Relaxed structures from a DFT study of Mn on Ga's site at the perfect basal screw dislocation in GaN (P63mc)

They can include metastable forms and reference structures, such as a clean host or a free molecule. Learned potentials proposed many of the starting structures, and made any amorphous part.

The defect in the perfect supercell (Ga287MnN288, charge -1, net moment 5 μB), relaxed in r2SCAN:
576
Lattice="16.5425 -15.5511 0 16.5425 15.5511 0 0 0 12.7345" pbc="T T T"
N 18.381 -13.483 0
Ga 14.711 -12.968 0
N 14.702 -11.008 0
N 20.233 -10.988 0
Ga 12.867 -10.374 0
Ga 18.381 -10.389 0
N 12.863 -8.418 0
N 18.381 -8.421 0
N 23.897 -8.418 0
Ga 9.188 -7.78 0
Ga 14.702 -7.779 0
Ga 20.218 -7.786 0
N 9.189 -5.827 0
N 14.702 -5.825 0
N 20.219 -5.828 0
N 25.735 -5.827 0
Ga 7.349 -5.186 0
Ga 12.864 -5.189 0
Ga 18.381 -5.193 0
Ga 23.897 -5.189 0
N 7.352 -3.235 0
N 12.866 -3.235 0
N 18.381 -3.237 0
N 23.895 -3.235 0
N 29.406 -3.236 0
Ga 3.686 -2.588 0
Ga 9.187 -2.595 0
Ga 14.704 -2.599 0
Ga 20.218 -2.6 0
Ga 25.734 -2.597 0
N 3.79 -0.682 0
N 9.197 -0.643 0
N 14.706 -0.645 0
N 20.218 -0.646 0
N 25.729 -0.644 0
N 31.241 -0.644 0
Mn 1.84 0.003 0.001
Ga 7.35 -0.008 0
Ga 12.867 -0.006 0
Ga 18.38 -0.008 0
Ga 23.894 -0.006 0
Ga 29.413 -0.006 0
N 7.356 1.949 0
N 12.868 1.947 0
N 18.38 1.945 0
N 23.892 1.947 0
N 29.406 1.95 0
Ga 3.669 2.595 0
Ga 9.189 2.585 0
Ga 14.705 2.585 0
Ga 20.218 2.584 0
Ga 25.732 2.586 0
N 9.194 4.54 0
N 14.706 4.537 0
N 20.218 4.536 0
N 25.73 4.54 0
Ga 7.353 5.178 0
Ga 12.867 5.177 0
Ga 18.38 5.177 0
Ga 23.893 5.178 0
N 12.867 7.129 0
N 18.38 7.126 0
N 23.894 7.129 0
Ga 9.192 7.77 0
Ga 14.705 7.768 0
Ga 20.217 7.771 0
N 14.703 9.715 0
N 20.219 9.718 0
Ga 12.87 10.364 0
Ga 18.381 10.373 0
N 18.381 12.316 0
Ga 14.709 12.956 0
N 15.619 -13.599 1.595
Ga 17.465 -12.955 1.585
N 11.944 -11.01 1.592
N 17.454 -10.988 1.603
Ga 15.621 -10.369 1.593
Ga 21.141 -10.369 1.592
N 10.107 -8.419 1.592
N 15.619 -8.412 1.592
N 21.141 -8.412 1.595
Ga 11.945 -7.781 1.592
Ga 17.462 -7.786 1.59
Ga 22.978 -7.78 1.592
N 6.435 -5.832 1.592
N 11.946 -5.827 1.592
N 17.461 -5.828 1.592
N 22.978 -5.826 1.592
Ga 10.107 -5.188 1.592
Ga 15.623 -5.191 1.592
Ga 21.138 -5.191 1.591
Ga 26.655 -5.188 1.592
N 4.6 -3.249 1.599
N 10.109 -3.235 1.592
N 15.623 -3.236 1.592
N 21.138 -3.236 1.592
N 26.651 -3.235 1.592
Ga 6.429 -2.592 1.593
Ga 11.946 -2.597 1.592
Ga 17.461 -2.6 1.591
Ga 22.976 -2.598 1.592
Ga 28.492 -2.595 1.592
N 6.458 -0.642 1.605
N 11.95 -0.644 1.592
N 17.462 -0.646 1.592
N 22.974 -0.645 1.592
N 28.484 -0.642 1.592
Ga 4.602 -0.01 1.583
Ga 10.11 -0.005 1.592
Ga 15.624 -0.007 1.591
Ga 21.137 -0.007 1.592
Ga 26.651 -0.005 1.591
Ga 32.171 -0.01 1.6
N 10.112 1.949 1.592
N 15.624 1.946 1.592
N 21.136 1.946 1.592
N 26.649 1.949 1.592
N 4.601 1.952 1.592
Ga 6.431 2.585 1.592
Ga 11.948 2.586 1.592
Ga 17.462 2.584 1.592
Ga 22.975 2.585 1.592
Ga 28.49 2.586 1.591
N 6.439 4.543 1.593
N 11.95 4.539 1.592
N 17.462 4.536 1.592
N 22.974 4.538 1.592
Ga 10.111 5.178 1.591
Ga 15.624 5.177 1.592
Ga 21.137 5.177 1.591
Ga 26.651 5.178 1.591
N 10.111 7.132 1.592
N 15.624 7.128 1.592
N 21.137 7.127 1.591
Ga 11.95 7.771 1.592
Ga 17.462 7.771 1.591
Ga 22.974 7.77 1.591
N 11.948 9.723 1.592
N 17.462 9.718 1.592
Ga 15.623 10.361 1.591
Ga 21.137 10.361 1.593
N 15.614 12.302 1.592
Ga 17.457 12.964 1.6
N 0.863 -0.681 1.685
N 18.379 -13.599 3.186
Ga 14.705 -12.967 3.182
N 14.699 -11.008 3.185
N 20.22 -11.007 3.184
Ga 12.865 -10.373 3.184
Ga 18.38 -10.369 3.185
N 12.863 -8.418 3.184
N 18.382 -8.412 3.186
N 23.898 -8.418 3.184
Ga 9.188 -7.78 3.184
Ga 14.703 -7.781 3.184
Ga 20.22 -7.78 3.185
N 9.189 -5.828 3.184
N 14.703 -5.826 3.184
N 20.219 -5.825 3.184
N 25.734 -5.827 3.184
Ga 7.35 -5.187 3.183
Ga 12.864 -5.189 3.184
Ga 18.38 -5.192 3.183
Ga 23.896 -5.189 3.184
N 7.355 -3.237 3.185
N 12.866 -3.236 3.183
N 18.38 -3.237 3.183
N 23.894 -3.235 3.184
N 29.406 -3.236 3.185
Ga 3.674 -2.595 3.18
Ga 9.189 -2.596 3.184
Ga 14.704 -2.599 3.183
Ga 20.218 -2.6 3.183
Ga 25.734 -2.597 3.184
N 3.679 -0.643 3.185
N 9.201 -0.643 3.188
N 14.706 -0.645 3.184
N 20.218 -0.646 3.183
N 25.729 -0.643 3.183
N 31.222 -0.642 3.195
Ga 1.828 -0.01 3.18
Ga 7.36 -0.003 3.188
Ga 12.867 -0.006 3.184
Ga 18.38 -0.008 3.183
Ga 23.893 -0.006 3.183
Ga 29.401 -0.004 3.187
N 12.868 1.947 3.184
N 18.38 1.945 3.183
N 23.892 1.947 3.184
N 7.358 1.952 3.186
N 29.403 1.951 3.185
Ga 3.673 2.583 3.178
Ga 9.192 2.587 3.184
Ga 14.705 2.585 3.183
Ga 20.218 2.585 3.183
Ga 25.732 2.587 3.183
N 9.195 4.542 3.184
N 14.706 4.537 3.184
N 20.218 4.537 3.184
N 25.73 4.54 3.184
Ga 7.354 5.178 3.184
Ga 12.868 5.178 3.183
Ga 18.38 5.177 3.183
Ga 23.893 5.178 3.184
N 12.867 7.13 3.184
N 18.38 7.127 3.184
N 23.893 7.13 3.184
Ga 9.193 7.771 3.184
Ga 14.706 7.77 3.184
Ga 20.218 7.768 3.184
N 14.704 9.719 3.185
N 20.22 9.715 3.185
Ga 12.869 10.364 3.184
Ga 18.382 10.361 3.184
N 18.385 12.302 3.19
Ga 14.706 12.96 3.18
N 15.622 -13.602 4.776
Ga 17.463 -12.966 4.773
N 11.943 -11.009 4.776
N 17.46 -11.007 4.777
Ga 15.623 -10.375 4.775
Ga 21.137 -10.374 4.774
N 10.107 -8.419 4.776
N 15.622 -8.418 4.775
N 21.14 -8.418 4.776
Ga 11.945 -7.781 4.776
Ga 17.461 -7.781 4.776
Ga 22.977 -7.782 4.775
N 6.433 -5.829 4.776
N 11.946 -5.827 4.776
N 17.46 -5.826 4.776
N 22.977 -5.827 4.775
Ga 10.107 -5.188 4.775
Ga 15.622 -5.19 4.776
Ga 21.138 -5.19 4.776
Ga 26.654 -5.188 4.776
N 4.597 -3.236 4.777
N 10.111 -3.236 4.776
N 15.623 -3.236 4.775
N 21.137 -3.236 4.776
N 26.65 -3.235 4.776
Ga 6.432 -2.595 4.775
Ga 11.947 -2.597 4.776
Ga 17.462 -2.599 4.775
Ga 22.976 -2.598 4.775
Ga 28.491 -2.595 4.775
N 0.92 -0.641 4.792
N 6.438 -0.642 4.777
N 11.952 -0.644 4.777
N 17.462 -0.646 4.775
N 22.973 -0.644 4.775
N 28.479 -0.643 4.779
Ga 4.594 -0.005 4.771
Ga 10.113 -0.004 4.777
Ga 15.624 -0.007 4.775
Ga 21.136 -0.007 4.775
Ga 26.647 -0.005 4.777
Ga 32.168 -0.009 4.773
N 10.113 1.949 4.776
N 15.624 1.946 4.775
N 21.136 1.946 4.775
N 26.647 1.949 4.776
N 4.597 1.951 4.775
Ga 6.432 2.586 4.775
Ga 11.949 2.587 4.776
Ga 17.462 2.585 4.775
Ga 22.974 2.586 4.775
Ga 28.488 2.587 4.776
N 6.436 4.542 4.776
N 11.95 4.54 4.776
N 17.462 4.536 4.775
N 22.974 4.538 4.775
Ga 10.111 5.179 4.776
Ga 15.624 5.178 4.775
Ga 21.137 5.177 4.776
Ga 26.65 5.179 4.776
N 10.112 7.133 4.776
N 15.624 7.128 4.776
N 21.137 7.128 4.776
Ga 11.95 7.772 4.775
Ga 17.462 7.77 4.776
Ga 22.974 7.771 4.775
N 11.948 9.724 4.776
N 17.461 9.718 4.777
Ga 15.626 10.366 4.774
Ga 21.135 10.365 4.775
N 15.624 12.316 4.774
Ga 17.466 12.961 4.773
N 18.382 -13.597 6.367
Ga 14.706 -12.967 6.367
N 14.702 -11.01 6.367
N 20.22 -11.008 6.367
Ga 12.866 -10.373 6.367
Ga 18.38 -10.375 6.367
N 12.864 -8.418 6.367
N 18.381 -8.417 6.367
N 23.897 -8.418 6.367
Ga 9.188 -7.78 6.367
Ga 14.704 -7.782 6.367
Ga 20.219 -7.783 6.367
N 9.189 -5.827 6.367
N 14.703 -5.827 6.367
N 20.219 -5.827 6.367
N 25.734 -5.827 6.367
Ga 7.35 -5.187 6.367
Ga 12.865 -5.19 6.367
Ga 18.381 -5.19 6.367
Ga 23.896 -5.189 6.367
N 7.354 -3.235 6.367
N 12.867 -3.236 6.367
N 18.381 -3.236 6.367
N 23.894 -3.236 6.367
N 29.409 -3.235 6.367
Ga 3.675 -2.594 6.367
Ga 9.189 -2.596 6.367
Ga 14.704 -2.598 6.367
Ga 20.219 -2.598 6.367
Ga 25.733 -2.597 6.367
N 3.681 -0.641 6.367
N 9.194 -0.643 6.367
N 14.707 -0.645 6.367
N 20.218 -0.645 6.367
N 25.725 -0.644 6.367
N 31.242 -0.642 6.367
Ga 1.839 -0.002 6.367
Ga 7.352 -0.004 6.367
Ga 12.87 -0.006 6.367
Ga 18.38 -0.007 6.367
Ga 23.891 -0.006 6.367
Ga 29.408 -0.005 6.367
N 12.869 1.948 6.367
N 18.38 1.945 6.367
N 23.891 1.948 6.367
N 29.405 1.95 6.367
N 7.355 1.95 6.367
Ga 3.676 2.586 6.367
Ga 9.191 2.587 6.367
Ga 14.706 2.586 6.367
Ga 20.218 2.585 6.367
Ga 25.73 2.587 6.367
N 9.193 4.541 6.367
N 14.706 4.538 6.367
N 20.218 4.536 6.367
N 25.729 4.54 6.367
Ga 7.353 5.178 6.367
Ga 12.869 5.179 6.367
Ga 18.381 5.177 6.367
Ga 23.892 5.179 6.367
N 12.868 7.131 6.367
N 18.381 7.128 6.367
N 23.893 7.131 6.367
Ga 9.192 7.771 6.367
Ga 14.707 7.772 6.367
Ga 20.218 7.771 6.367
N 14.705 9.723 6.367
N 20.219 9.721 6.367
Ga 12.869 10.365 6.367
Ga 18.38 10.365 6.367
N 18.381 12.313 6.367
Ga 14.708 12.958 6.367
N 0.919 -0.642 7.942
N 15.622 -13.602 7.958
Ga 17.463 -12.966 7.962
N 11.943 -11.009 7.958
N 17.46 -11.007 7.957
Ga 15.623 -10.375 7.959
Ga 21.137 -10.374 7.96
N 10.107 -8.419 7.959
N 15.622 -8.418 7.959
N 21.14 -8.418 7.958
Ga 11.945 -7.781 7.959
Ga 17.461 -7.781 7.958
Ga 22.977 -7.782 7.959
N 6.433 -5.829 7.959
N 11.946 -5.827 7.959
N 17.46 -5.826 7.958
N 22.977 -5.827 7.959
Ga 10.107 -5.188 7.959
Ga 15.622 -5.19 7.959
Ga 21.138 -5.19 7.959
Ga 26.654 -5.188 7.959
N 4.597 -3.236 7.957
N 10.111 -3.236 7.958
N 15.623 -3.236 7.959
N 21.137 -3.236 7.959
N 26.65 -3.235 7.958
Ga 6.432 -2.595 7.959
Ga 11.947 -2.597 7.959
Ga 17.462 -2.599 7.959
Ga 22.976 -2.598 7.959
Ga 28.491 -2.595 7.959
N 6.438 -0.642 7.957
N 11.952 -0.644 7.958
N 17.462 -0.646 7.959
N 22.973 -0.644 7.959
N 28.479 -0.643 7.955
Ga 4.594 -0.005 7.963
Ga 10.113 -0.004 7.957
Ga 15.624 -0.007 7.959
Ga 21.136 -0.007 7.959
Ga 26.647 -0.005 7.957
Ga 32.168 -0.009 7.961
N 10.113 1.949 7.958
N 15.624 1.946 7.959
N 21.136 1.946 7.959
N 26.647 1.949 7.958
N 4.597 1.951 7.959
Ga 6.432 2.586 7.96
Ga 11.949 2.587 7.958
Ga 17.462 2.585 7.959
Ga 22.974 2.586 7.959
Ga 28.488 2.587 7.958
N 6.436 4.542 7.959
N 11.95 4.54 7.958
N 17.462 4.536 7.959
N 22.974 4.538 7.959
Ga 10.111 5.179 7.959
Ga 15.624 5.178 7.959
Ga 21.137 5.177 7.959
Ga 26.65 5.179 7.959
N 10.112 7.133 7.959
N 15.624 7.128 7.958
N 21.137 7.128 7.958
Ga 11.95 7.772 7.959
Ga 17.462 7.77 7.959
Ga 22.974 7.771 7.959
N 11.948 9.723 7.958
N 17.461 9.718 7.958
Ga 15.626 10.366 7.96
Ga 21.135 10.365 7.96
N 15.624 12.316 7.96
Ga 17.466 12.961 7.961
N 18.379 -13.598 9.548
N 14.699 -11.008 9.549
Ga 18.38 -10.369 9.549
N 18.382 -8.412 9.548
Ga 20.22 -7.78 9.55
N 7.355 -3.237 9.549
N 29.406 -3.236 9.55
N 3.679 -0.643 9.549
N 9.201 -0.643 9.546
N 31.222 -0.642 9.539
Ga 7.36 -0.003 9.546
Ga 29.401 -0.004 9.547
N 7.358 1.952 9.548
N 29.403 1.951 9.549
N 9.195 4.542 9.55
N 14.704 9.719 9.549
N 20.22 9.715 9.549
N 18.385 12.302 9.544
Ga 14.705 -12.967 9.553
N 20.22 -11.007 9.551
Ga 12.865 -10.373 9.55
N 12.863 -8.418 9.55
N 23.898 -8.418 9.55
Ga 9.188 -7.78 9.551
Ga 14.703 -7.781 9.55
N 9.189 -5.828 9.55
N 14.703 -5.826 9.55
N 20.219 -5.825 9.55
N 25.734 -5.827 9.551
Ga 7.35 -5.187 9.551
Ga 12.865 -5.189 9.551
Ga 18.38 -5.192 9.551
Ga 23.896 -5.189 9.551
N 12.866 -3.235 9.551
N 18.38 -3.237 9.551
N 23.894 -3.235 9.55
Ga 3.674 -2.595 9.554
Ga 9.189 -2.596 9.55
Ga 14.704 -2.599 9.551
Ga 20.218 -2.6 9.551
Ga 25.734 -2.597 9.551
N 14.706 -0.645 9.551
N 20.218 -0.646 9.551
N 25.729 -0.643 9.551
Ga 1.828 -0.01 9.555
Ga 12.867 -0.006 9.551
Ga 18.38 -0.008 9.551
Ga 23.893 -0.006 9.551
N 12.868 1.947 9.55
N 18.38 1.945 9.551
N 23.892 1.947 9.551
Ga 3.673 2.583 9.556
Ga 9.192 2.587 9.55
Ga 14.705 2.585 9.551
Ga 20.218 2.585 9.551
Ga 25.732 2.587 9.551
N 14.706 4.537 9.55
N 20.218 4.537 9.551
N 25.73 4.54 9.551
Ga 7.354 5.178 9.551
Ga 12.868 5.178 9.551
Ga 18.38 5.177 9.551
Ga 23.893 5.178 9.551
N 12.867 7.13 9.551
N 18.38 7.127 9.551
N 23.893 7.13 9.55
Ga 9.193 7.771 9.551
Ga 14.706 7.77 9.55
Ga 20.218 7.768 9.55
Ga 12.869 10.364 9.551
Ga 18.382 10.361 9.55
Ga 14.706 12.96 9.554
N 0.863 -0.681 11.05
N 15.619 -13.599 11.139
Ga 17.465 -12.955 11.149
N 11.944 -11.01 11.143
N 17.454 -10.988 11.131
Ga 15.621 -10.369 11.141
Ga 21.141 -10.369 11.142
N 10.107 -8.419 11.143
N 15.619 -8.412 11.142
N 21.141 -8.412 11.14
Ga 11.945 -7.781 11.143
Ga 17.462 -7.786 11.144
Ga 22.978 -7.78 11.142
N 6.435 -5.832 11.142
N 11.946 -5.827 11.142
N 17.461 -5.828 11.143
N 22.978 -5.826 11.143
Ga 10.107 -5.188 11.143
Ga 15.623 -5.191 11.142
Ga 21.138 -5.191 11.143
Ga 26.655 -5.188 11.143
N 4.6 -3.249 11.135
N 10.109 -3.235 11.143
N 15.623 -3.236 11.143
N 21.138 -3.236 11.143
N 26.651 -3.235 11.142
Ga 6.429 -2.591 11.141
Ga 11.946 -2.597 11.143
Ga 17.461 -2.6 11.143
Ga 22.976 -2.598 11.143
Ga 28.492 -2.595 11.143
N 6.458 -0.642 11.129
N 11.95 -0.644 11.142
N 17.462 -0.646 11.143
N 22.974 -0.645 11.143
N 28.484 -0.642 11.143
Ga 10.11 -0.005 11.142
Ga 15.624 -0.007 11.143
Ga 21.137 -0.007 11.143
Ga 26.651 -0.005 11.143
Ga 32.171 -0.01 11.134
N 10.112 1.949 11.142
N 15.624 1.946 11.143
N 21.136 1.946 11.143
N 26.649 1.949 11.143
N 4.601 1.952 11.142
Ga 6.431 2.585 11.142
Ga 11.948 2.586 11.143
Ga 17.462 2.584 11.143
Ga 22.975 2.585 11.143
Ga 28.49 2.586 11.143
N 6.439 4.543 11.141
N 11.95 4.539 11.142
N 17.462 4.536 11.143
N 22.974 4.538 11.143
Ga 10.111 5.178 11.143
Ga 15.624 5.177 11.142
Ga 21.137 5.177 11.143
Ga 26.651 5.178 11.143
N 10.111 7.132 11.143
N 15.624 7.128 11.142
N 21.137 7.127 11.143
Ga 11.95 7.771 11.143
Ga 17.462 7.771 11.143
Ga 22.974 7.77 11.143
N 11.948 9.723 11.142
N 17.462 9.718 11.143
Ga 15.623 10.361 11.143
Ga 21.137 10.361 11.141
N 15.614 12.302 11.143
Ga 17.457 12.964 11.134
Ga 4.602 -0.01 11.152
